| crystal | space group | system | functional | E_vac − E_VBM [eV] |
|---|---|---|---|---|
| AgCd2GaS4 | Pmn21 | (110) surface, ending in Ag over S, from the bulk band edges | DFT-HSE06 | 6.52 |
| Ag3MgF6 | No. 14 | (001) slab, F-terminated, with Ag beneath, from the bulk band edges | DFT-HSE06 | 7.92 |